DFT results

monoclinic HfO2 (P21/c), Y on Hf's site next to interstitial H, charge -1, spin 1/2, about C1 symmetry, nucleus: Hf with 7 O at 2.05 to 2.23 Å, 3.34 Å from the atom with the most spin by HSE06 (remark: hardly checked against measurements for such a metal; this charge is never the stable one; the orbital term is left out, and may be large; the isotropic part lacks core polarization) => Hf-177 isotropic HFCC 17.1 MHz, ¹⁷⁷Hf anisotropic hyperfine parameter b (A∥ = a + 2b) -0.86 MHz
HfZrO4 (Pc), La on Zr's site next to Sr on Hf's site, polar orthorhombic phase, Hf and Zr in alternate (001) planes, charge 0, spin 1/2, about C1 symmetry, nucleus: Hf with 7 O at 2.06 to 2.23 Å, 3.19 Å from the atom with the most spin by r2SCAN on HSE06 geometries (remark: the defect's images may have set the spin's place; the isotropic part lacks core polarization) => Hf-177 isotropic HFCC -10.0 MHz, ¹⁷⁷Hf anisotropic hyperfine parameter b (A∥ = a + 2b) -0.38 MHz